cubic ruthenium aluminide [Pm3̄m, no. 221], freestanding 1.33-nm-diameter nanowire oriented along the [111] direction, 54 atoms per unit cell, composition Al₂₇Ru₂₇ by r2SCAN (remark: not checked against measurements; magnetic here, unlike the bulk, perhaps spuriously) => E − E_bulk per atom at 0 K 0.659 eV per atom, (E − E_bulk)/A at 0 K (A the nominal surface area) 2.64 J/m2
bare Ru(0001), reaction Ta(NMe2)5 → Ta(NMe2)4* + NMe2* (dissociative adsorption), 1.01 nm² cell by rev-vdW-DF2//r2SCAN+rVV10 (remark: r2SCAN+rVV10 missed its lab check on barriers; crowded by its periodic images; other bonds change too) => ΔE‡_rev 0.57 eV
clean Mo(110) surface, MoO2Cl2 adsorbed on a full inhibitor layer of C6H6 (bound by C6H6 → C6H5* + ½ H2; 2.6 per nm²), less one molecule per cell,, 1.54 nm² supercell, gas pressure 10 Pa by transition-state theory on rev-vdW-DF2//r2SCAN+rVV10 (remark: not checked against measurements; with estimated vibrations) => base-10 logarithm of the equilibrium fractional coverage of the intact adsorbate at 400 °C, without reactions 0.0
TaC [Fm-3m], B trapped at a vacancy of Ta, B next to 3 C, including the vacancy's formation, B taken from B2H6 with release of H2, removed Ta referred to the pure element by RPBE on rescaled r2SCAN geometries (remark: not checked against measurements) => E_sol (no ZPE) 4.13 eV, solution energy E_sol with r²SCAN ZPE 3.82 eV
aqueous cleavage of the Si-O bond of Si(CH3)3-OSi(OH)3 (a cluster model of a silylated oxide or low-k film) by HCl, 1 M pre-complexed etchant, +3 explicit H2O, direct reaction, no adduct formed by r2SCAN-D4/SMD//B3LYP-D4 (remark: this method missed its lab check) => Δ‡G at 25 °C (greatest increase from the reactants or any preceding local minimum) 107.5 kJ/mol, decadic logarithm of the Eyring–Polanyi rate per bond in s⁻¹ at 25 °C with the pre-formed etchant complex at 1 mol dm⁻³ -6.0
c-indium oxide, Mo at the In position, In site, CN = 6 (O), d_avg = 2.19 Å, M = 1 μB (q = +2), 2 μB (q = +1), metastable at q = +2 by r2SCAN (remark: such values missed their lab check) => relaxation energy in charge state +2, from the equilibrium geometry of charge state +1 0.77 eV, Huang–Rhys factor S for relaxation in charge state +2 from the geometry of charge state +1 14, effective vibrational quantum ħΩ at charge +2 along the generalized coordinate Q between charge states +2 and +1 53 meV, effective vibrational quantum ħΩ at charge +1 along the generalized coordinate Q between charge states +2 and +1 51 meV
isolated system of one neutral rubidium atom and one neutral lutetium atom, lowest-energy electronic solution found by scalar-relativistic r2SCAN => energy spacing of the two most stable electronic configurations identified at an interatomic distance of 3 Å 0.38 eV, energy spacing of the two most stable electronic configurations identified at an interatomic distance of 3.25 Å 0.18 eV
gas-phase reaction e + Ni(CO)₂(NH₃) → NH₃⁺ + Ni(CO)₂ + 2e by ωB97M-V//ωB97X-D3(BJ) (remark: not checked against measurements) => thermochemical onset at 0 K 11.00 eV